Computed values

When the etch step (*O)3Si(CH3) + H2O(g) → (*O)2Si(CH3)(OH) + *OH (H2O breaking the Si-O back bond) on non-crystalline SiO2 carrying 4.1 Si-CH3 moieties per nm² (initial d(Si-O) = 1.61, 1.64, 1.66 Å and d(Si-C) = 1.84 Å at the reacting Si, 1.66 Å bond broken, cell area 1.45 nm²) is calculated with transition-state theory on HSE06-D3(BJ)//r²SCAN+rVV10 (remark: r2SCAN+rVV10 missed its lab check on barriers; may include the release of crowding strain; one patch of a glass that a learned potential made; one site of one small amorphous model), the log10(r/s⁻¹) for barrier crossing per vacant site from the gas at 1 Torr and 25 °C is -18.1, the log10(r/s⁻¹) for barrier crossing per vacant site from the gas at 1 Torr and 250 °C is -9.2, the log10(r/s⁻¹) for barrier crossing per vacant site from the gas at 1 Torr and 600 °C is -4.4, the log₁₀ of the surface reaction rate constant k (s⁻¹) from the adsorbed state at 25 °C is -14.6, the log₁₀ of the surface reaction rate constant k (s⁻¹) from the adsorbed state at 250 °C is -3.4 and the log₁₀ of the surface reaction rate constant k (s⁻¹) from the adsorbed state at 600 °C is 2.6.
We ran r²SCAN ΔSCF on F on O's site next to F on O's site in HfZrO4 in Pc (polar orthorhombic phase, Hf and Zr in alternate (001) planes, charge -2, on the O site with 2 Zr at 2.04 to 2.16 Å and 1 Hf at 2.13 Å and the O site with 2 Zr at 2.03 to 2.16 Å and 1 Hf at 2.13 Å, atom: Zr with 6 O at 2.20 to 2.88 Å and 2 F at 2.20 to 2.31 Å, 2.2 Å from the defect) (remark: such values missed their lab check, which had only other elements) and found that its Zr 3d core-level binding energy shift from the defect-free crystal is -2.64 eV, its Zr 3d BE shift due to initial-state effects, relative to the perfect lattice is -1.46 eV and its final-state term of the Zr 3d CLS (referenced to the defect-free bulk) is -1.18 eV.
When the etch step (*Si)3Si• + NF3(g) → (*Si)3SiF + NF2(g) (the dangling bond taking F from NF3) on (111) surface of silicon with every outermost atom terminated by a single hydrogen atom (supercell cross-section 1.15 nm²) is calculated with r²SCAN+rVV10, the ZPE correction to the activation energy from the adsorbed state is -0.05 eV, the zero-point vibrational energy (ZPVE) contribution to the transition state energy relative to isolated reactants is -0.03 eV, the zero-point energy correction to the adsorption energy prior to reaction is 0.01 eV and the ZPE correction to the reaction energy (separated reactants → separated products) is -0.04 eV.
We ran r²SCAN+rVV10//rev-vdW-DF2 on RhCl(PF3)2 adsorbed on the Rh(211) surface (remark: the same calculation in rev-vdW-DF2 missed its lab check on binding energies; a bond is so stretched that an adsorbate may be little more than its pieces; some starts fell apart, so it may be short-lived; the slab's lower magnetic state isn't used) and found that its adsorption free energy in the harmonic approximation at 200 °C and 10 Pa is -3.43 eV, its adsorption free energy in the harmonic approximation at 300 °C and 10 Pa is -3.15 eV and its adsorption free energy in the harmonic approximation at 400 °C and 10 Pa is -2.87 eV.
When an O atom (bonded to 3 Ga; 2.79 Å from the defect) at an O vacancy (charge +2; the missing O was bonded to 4 Ga; nearest metals Ga at 2.1 Å, Ga at 2.1 Å, Ga at 2.1 Å, Ga at 2.2 Å and Ga at 3.3 Å) in amorphous indium gallium oxide with an atomic In:Ga ratio of 1:2 is calculated with r2SCAN (remark: not checked against measurements; a learned potential made the glass; without the cell's charged background, about 0.2 eV higher per unit of positive charge; with the core hole its sign may differ), the initial-state contribution to the O 1s binding energy shift from the average over O atoms in the defect-free film is 0.24 eV and the defect-induced initial-state shift in the O 1s binding energy of the same atom is 0.20 eV.
When substitutional In on the Pb site (InPb) in PZT 50/50 in No. 160 (lattice site of multiplicity 3 and Wyckoff letter a, bonded to 9 O, bond lengths averaging 2.77 Å) is calculated with DD-RSH-CAM (remark: this method missed its lab check), the most positive stable charge is 1 e and the lowest stable charge state is -1 e.
We ran r²SCAN with HSE06 band edges on substitutional Mg on the Hf site (MgHf) in ferroelectric orthorhombic hafnium oxide and found that its zero-phonon line for electron capture in charge state 0 is 4.76 eV, its relaxation energy for electron capture in charge state 0 is 3.92 eV, its mean phonon energy of the q → q − 1 electron-capture transition with q = 0 is 68 meV, its lower bound on the electron–phonon coupling strength (Huang–Rhys S) for electron capture at defect charge 0 is 58.0 and its classical electron capture barrier ΔE_b (initial charge 0) is 0.04 eV.
When gaseous Mn(MeCp)(CO)3⁺ (cation of: tricarbonyl(methylcyclopentadienyl)manganese) is calculated with ωB97M-V//ωB97X-D3(BJ), the 2S+1 (ground state) is 2.
We ran r2SCAN on an O atom (bonded to 1 In and 3 Ga; 3.15 Å from the defect) at an O vacancy (charge 0; the missing O was bonded to 2 Ga and 1 Zn; nearest metals Ga at 1.6 Å, Zn at 1.6 Å, Ga at 1.7 Å, Zn at 3.1 Å and In at 3.3 Å) in a-InGaZnO4 (remark: such values missed their lab check; a learned potential made the glass) and found that its ¹⁷O C_Q is 2.96 MHz and its asymmetry parameter η of the electric field gradient tensor is 0.65.
When interstitial Cr in zinc-blende GaP in F-43m is calculated with HSE06, the d_NN(Cr–P) at q = +2 is 2.37 angstrom, the d_NN(Cr–P) at q = +1 is 2.42 angstrom and the d_NN(Cr–P) at q = 0 is 2.34 angstrom.
We ran transition-state theory on rev-vdW-DF2//r²SCAN+rVV10 on bis(ethylcyclopentadienyl)ruthenium adsorbed on a full inhibitor layer of butanethiol (bound by BuSH → C4H9S* + ½ H2; 5.6 per nm²), less one molecule per cell, on clean TiN(100) surface (supercell area 1.78 nm², p_gas = 10 Pa) (remark: not checked against measurements; the reference layer relaxed to a lower form; with estimated vibrations) and found that its log10(θ) at adsorption-desorption equilibrium for the intact molecule, 250 °C, reactions ignored is -9.8.
We ran ωB97X-D3(BJ) on gaseous AuBr3⁺ (doublet, rearranged, cation of: gold tribromide) and found that its shortest Au–Br distance is 2.350 angstrom.
When the reaction Co(tmeda)Cl2(g) + 6 SiH3Cl(g) → CoSi2(s) + tmeda(g) + 4 SiCl2(g) + 9 H2(g) (tmeda: tetramethylethylenediamine) is calculated with optB88-vdW//rev-vdW-DF2 (remark: this method missed its lab check, putting depositions too far uphill), the ZPE-uncorrected reaction energy (electronic energies only) is 3.13 eV, the Gibbs free energy change at 200 °C for gaseous reactants and products each at 1 bar is -1.44 eV, the Gibbs free energy change at 300 °C for gaseous reactants and products each at 1 bar is -2.28 eV and the Gibbs free energy change at 400 °C for gaseous reactants and products each at 1 bar is -3.12 eV.
When TiCl4 adsorbed on clean cubic TaN(100) (distorted) (adsorbed as the whole molecule, 0.65 per square nanometre) is calculated with r²SCAN+rVV10 (remark: the thin slab distorts; the surface is metastable, as it has a lower form), the surface distortion energy is 1.32 eV, the adsorbate strain energy (distortion/interaction analysis) is 3.53 eV, the interaction term of the adsorption energy, with adsorbate and surface in their deformed geometries is -10.16 eV, the nonlocal correlation contribution to the adsorption energy (dispersion) is -0.76 eV, the ΔZPE of adsorption is 0.04 eV and the highest harmonic vibrational frequency of the adsorbate is 341 cm-1.
When a single Mo adatom on monolayer MoS2 under 3% of biaxial tension is calculated with r²SCAN+rVV10 (remark: this method missed its lab check on barriers; assumes that the spin changes freely along the path), the lowest hopping diffusion barrier is 1.615 eV.
We ran r²SCAN+rVV10 on the reaction SiH2(NEt2)2 → SiH(NEt2)2* + H* (SiH2(NEt2)2 = bis(diethylamino)silane) at a full inhibitor layer of (dimethylamino)trimethylsilane (bound by SiMe3(NMe2) → SiC5H14N* + ½ H2; 2.0 per nm²) on bare tungsten(110) (simulation cell cross-section 1.48 nm²) (remark: the inhibitors move aside, over an unknown barrier) and found that its Bader partial charge on the reacting W atom in the transition-state structure is 0.19 e, its Bader partial charge on the reacting Si atom in the transition-state structure is 1.87 e and its Bader partial charge on the reacting H atom in the transition-state structure is -0.39 e.